orthorhombic Li2CuS2 (lithium copper sulfide) in Pmm2, no. 25, neutral Cu monovacancy, 30-atom cell / DFT-PBE / average outward breathing displacement of the defect's nearest neighbours: 0.328 Å / largest displacement magnitude among host-lattice atoms: 0.387 Å
tetragonal ordered NaReAs0.5P0.5 in P4mm, no. 99, neutral Na monovacancy (next to 1 As, 4 Na, 4 P and 4 Re), under +3% of biaxial strain in the (001) plane, 24-atom cell / DFT-PBE / average outward breathing displacement of the defect's nearest neighbours: -0.040 Å / largest displacement magnitude among host-lattice atoms: 0.103 Å
trigonal ScInAlN3 (scandium indium aluminum nitride) in P3m1, no. 156, neutral N monovacancy (next to 3 In and 3 Sc), 24-atom cell / DFT-PBE / average outward breathing displacement of the defect's nearest neighbours: -0.004 Å / largest displacement magnitude among host-lattice atoms: 0.068 Å
tetragonal CZTS in I-42m, no. 121, neutral Sn monovacancy, 32-atom cell / DFT-PBEsol / average outward breathing displacement of the defect's nearest neighbours: -0.168 Å / largest displacement magnitude among host-lattice atoms: 0.173 Å
AgSnSe2 in R-3m, neutral Se-on-Sn antisite, 28-atom cell / DFT-PBE / average outward breathing displacement of the defect's nearest neighbours: -0.065 Å / largest displacement magnitude among host-lattice atoms: 0.147 Å
cubic ordered Sn0.375Si0.625 in P-43m, no. 215, neutral Si monovacancy (next to 4 Si), 32-atom cell / DFT-PBEsol / average outward breathing displacement of the defect's nearest neighbours: -0.593 Å / largest displacement magnitude among host-lattice atoms: 0.593 Å
Sr2SnS4 in Ama2, neutral Sr vacancy (6-fold site), 28-atom cell / DFT-PBE / average outward breathing displacement of the defect's nearest neighbours: 0.269 Å / largest displacement magnitude among host-lattice atoms: 0.690 Å
Al2CS in R3m, neutral Al vacancy (3-fold site), 28-atom cell / DFT-PBEsol / average outward breathing displacement of the defect's nearest neighbours: 0.318 Å / largest displacement magnitude among host-lattice atoms: 0.318 Å
YSc3AlN5 in R3m, neutral N vacancy (site 3 of 5), 30-atom cell / DFT-r2SCAN / average outward breathing displacement of the defect's nearest neighbours: 0.116 Å / largest displacement magnitude among host-lattice atoms: 0.146 Å
tetragonal zinc sulfide in I-4m2, no. 119, neutral Zn monovacancy, under -1% of biaxial strain in the (001) plane, 32-atom cell / DFT-PBEsol / average outward breathing displacement of the defect's nearest neighbours: -0.103 Å / largest displacement magnitude among host-lattice atoms: 0.105 Å
Sb4SeTe5 in P1, neutral Sb vacancy (site 1 of 4), 30-atom cell / PBE+D3(BJ) / average outward breathing displacement of the defect's nearest neighbours: -0.047 Å / largest displacement magnitude among host-lattice atoms: 0.238 Å
AlCu in R-3m, neutral Al vacancy, 32-atom cell / DFT-PBE / average outward breathing displacement of the defect's nearest neighbours: -0.020 Å / largest displacement magnitude among host-lattice atoms: 0.061 Å